First-principles data

When orthorhombic Ba₂BiInS₅ (Cmc2₁) is calculated with r2SCAN+rVV10, the magnetic moment is 0.00 μB per atom.
We ran r2SCAN+U on HfMo2O6 (P21/c) and found that its magnetic moment is 0.44 μB per atom.
When Ca2YCuS4 (Pnma) is calculated with DFT (r2SCAN), the magnetic moment is 0.00 μB per atom.
We ran r2SCAN+rVV10 on tetragonal SrGa₂Te₄ (P4/nbm) and found that its magnetic moment is 0.00 μB per atom.
We ran r2SCANh on monoclinic Cu₁₆Zn₇PdSi₈Te₁₆S₁₆ (P2) and found that its magnetic moment is 0.00 μB per atom.
When rhombohedral K₄Ba₄Pt₁₅ (R3m) is calculated with DFT (r2SCAN), the magnetic moment is 0.00 μB per atom.
We ran DFT (r2SCAN) on cubic La₄ON₃ (Pm-3m) and found that its magnetic moment is 0.00 μB per atom.
We ran DFT (r2SCAN) on tetragonal Cr₃Ru₂Ge₂ (P4/mmm) (remark: the magnetic order is undecided) and found that its magnetic moment is 0.33 μB per atom.
When LiAl2SiB3O10 (P-1) is calculated with DFT (r2SCAN), the magnetic moment is 0.00 μB per atom.
We ran r2SCAN+rVV10 on orthorhombic silica (I222) and found that its magnetic moment is 0.00 μB per atom.
We ran DFT (r2SCAN) on monoclinic Sc₄Hf₂C₅ (P2/m) (remark: the magnetic order is undecided) and found that its magnetic moment is 0.08 μB per atom.
We ran DFT (r2SCAN) on monoclinic Pd₅Cd (C2/m) (remark: the magnetic order is undecided) and found that its magnetic moment is 0.13 μB per atom.
When Mn2CoNiGe2 (P21/m) is calculated with DFT (r2SCAN), the magnetic moment is 1.36 μB per atom.
When monoclinic ScCo₇Ga₁₆ (C2/m) is calculated with DFT (r2SCAN), the magnetic moment is 0.15 μB per atom.
We ran r2SCAN+rVV10 on monoclinic Rb₇Ce₃EuGdS₁₂ (P2) (remark: the magnetic order is undecided) and found that its magnetic moment is 0.58 μB per atom.
We ran DFT (r2SCAN) on cubic Ti₈C₇N (P4₃32) and found that its magnetic moment is 0.00 μB per atom.
We ran DFT (r2SCAN) on RuRh2Si4 (I4122) and found that its magnetic moment is 0.00 μB per atom.
We ran DFT (r2SCAN) on hexagonal Hf₅Sn₃ (P6₃/mcm) and found that its magnetic moment is 0.00 μB per atom.
When monoclinic Cs₁₅AgPd₈I₁₆Cl₃₂ (Cm) is calculated with HSEsol, the magnetic moment is 0.00 μB per atom.
When hexagonal HgMoSe₂ (P-6m2) is calculated with r2SCAN+rVV10, the magnetic moment is 0.00 μB per atom.
When hexagonal V₁₄N₁₅ (P-6m2) is calculated with DFT (r2SCAN), the magnetic moment is 0.00 μB per atom.
We ran DFT-PBEsol on tetragonal Ti₂Pd₂In (P4/mbm) and found that its magnetic moment is 0.00 μB per atom.
We ran hybrid DFT (HSE06) on cubic Sc₃Ga₅O₁₂ (Ia-3d) and found that its magnetic moment is 0.00 μB per atom.
When trigonal Sc₅Ti₄N₇ (P-3m1) is calculated with DFT (r2SCAN), the magnetic moment is 0.00 μB per atom.
When tetragonal aluminum antimonate (P-42₁m) is calculated with r2SCAN+rVV10, the magnetic moment is 0.00 μB per atom.
When orthorhombic Sr₃AlO₄F (Pnma) is calculated with r2SCAN+rVV10, the magnetic moment is 0.00 μB per atom.
When tetragonal W₂CoGa (P4/nmm) is calculated with DFT (r2SCAN) (remark: the magnetic order is undecided), the magnetic moment is 0.54 μB per atom.
We ran r2SCAN+U on orthorhombic UVO₅ (Pbcm) and found that its magnetic moment is 0.00 μB per atom.
When Ca2WTeO8 (Pnc2) is calculated with DFT (r2SCAN), the magnetic moment is 0.00 μB per atom.
When NiPb (P4/nmm) is calculated with DFT (r2SCAN) (remark: the magnetic order is undecided), the magnetic moment is 0.00 μB per atom.
When cubic PtCu (Fd-3m) is calculated with DFT (r2SCAN), the magnetic moment is 0.00 μB per atom.
We ran DFT (r2SCAN) on Cs2BaZn4Ga4Sb8O32 (P1) and found that its magnetic moment is 0.00 μB per atom.